Simulation summary

According to optB88-vdW//rev-vdW-DF2, bond scission in MoO(HCl)(NH₂)Cl₂* to give MoO(NH₂)Cl₂* and HCl* on a β-Mo₂N(001) slab terminated by Mo and N atoms (remark: this method puts whole depositions too far uphill) has an energy change of the surface reaction, each species adsorbed on its own of -0.08 eV. At the DFT (PBEsol) level, the open ledge with line direction [1-100] on the (0001)-oriented surface of Co [P6₃/mmc, hexagonal] (unreconstructed, one layer high, from the vicinal (11-28) surface with terraces 4.9 Å wide, mean of two alternating steps, mean over the Co atoms with 10 neighbours within 2.92 Å) shows an atomic shift from the bulk-truncated position perpendicular to the vicinal plane (positive toward the vacuum) of 0.04 Å, an average bond length change relative to bulk of -0.3 %, an occupied d-band center relative to the Fermi level of -2.09 eV and an on-site magnetic moment m of 1.65 μB. At the B2GP-PLYP-D3(BJ)//ωB97X-D3(BJ) level, the Se(SH) + Cl channel of gas-phase SeCl(SH) dissociation (remark: not checked against measurements) shows a 0 K bond dissociation energy of 2.31 eV. At the RPBE on r2SCAN geometries level, Li impurity in MoSi₂ [I4/mmm, tetragonal] (rich limits set by the pure elements or spontaneous vacancies, ignoring other compounds) (remark: not checked against measurements; may not be converged with the cell's size; this route is in doubt) shows an equilibrium activation energy for diffusion by the interstitial mechanism, relative to its most stable site (Mo-rich limit) of 4.98 eV and an equilibrium activation energy for diffusion by the interstitial mechanism, relative to its most stable site (Si-rich limit) of 4.29 eV. At the hybrid DFT (HSE06) level, Y₃WB₇ [Cmcm, orthorhombic] (r2SCAN structure, axes a < c < b) shows a specific Sharvin conductance, (111) plane of 0.112 ×10¹⁵ S/m². At the HSE06 ΔSCF on r2SCAN+rVV10 geometries level, an N atom (bonded to H and 2 C) of intact adsorbed pyrrole on clean α-Al₂O₃(0001) surface (coverage 0.73 per nm²) shows a N 1s core ionization energy (relative to the vacuum level of the surface with no adsorbate, calibrated using one experimental peak) of 405.92 eV. According to HSE06-D3(BJ)//r2SCAN+rVV10, the reaction N-H* + SiH3(NiPr2) → N-SiH3* + HNiPr2 (SiH3(NiPr2) = (diisopropylamino)silane) on a-Si₃N₄ slab terminated by NH₂ (4.3 nm⁻²) and NH (4.3 nm⁻²) (1.16 nm² cell) (remark: not checked against measurements; its edge-sharing tetrahedra may be unusually reactive; one patch of a glass that a learned potential made; the slab has a lower form) has an energy of the adsorbed products relative to the separated reactants of -1.07 eV, a ΔE_rxn (separated reactants → separated products) of -0.60 eV and a product desorption energy of 0.47 eV. According to LAK with a full core hole on r2SCAN geometries, an O atom (neighbours Zn at 1.91 Å (which has 3 O), Ga at 1.93 Å (4 O), Zn at 1.99 Å (4 O), Zn at 2.17 Å (4 O); 2.67 Å from the defect) at an O vacancy (charge 0; the missing O was bonded to 1 Ga and 3 Zn; nearest metals Zn at 1.5 Å, Ga at 1.5 Å, Zn at 2.0 Å, Zn at 2.3 Å and Zn at 3.4 Å) in amorphous phase of In-Ga-Zn-O with 1:3:6 cation stoichiometry (remark: such values missed their lab check; a learned potential made the glass) has an O K-edge absorption onset shift relative to the same atom without the defect of -0.22 eV and a defect-induced shift of the same atom's O K-edge absorption centroid of -0.11 eV.